1. a-InGaZnO (In:Ga:Zn = 2:1:1), O atom (bonded to 3 In and 1 Ga; 3.30 Å from the defect) at an O vacancy holding two H (charge 0; as two H on metals; the missing O was bonded to 1 In, 2 Ga and 1 Zn; nearest metals Ga at 1.7 Å, Zn at 1.8 Å, In at 2.2 Å, Ga at 3.1 Å and In at 3.7 Å): r2SCAN (remark: not checked against measurements; a learned potential made the glass; with the core hole its sign may differ) initial-state O 1s core-level binding energy shift relative to the O average in the defect-free film -0.16 eV, initial-state contribution to the O 1s binding energy shift, referenced to the same atom with no defect present -0.31 eV
2. amorphous indium zinc oxide with an atomic In:Zn ratio of 1:3, O atom (bonded to 4 Zn; 2.95 Å from the defect) at interstitial H (charge +1; as a hydroxyl; nearest metals Zn at 2.4 Å, Zn at 2.5 Å, Zn at 2.7 Å, In at 2.8 Å and Zn at 3.0 Å): r2SCAN (remark: not checked against measurements; a learned potential made the glass; without the cell's charged background, about 0.2 eV higher per unit of positive charge; with the core hole its sign may differ) initial-state O 1s core-level binding energy shift relative to the O average in the defect-free film 0.70 eV, initial-state contribution to the O 1s binding energy shift, referenced to the same atom with no defect present 0.10 eV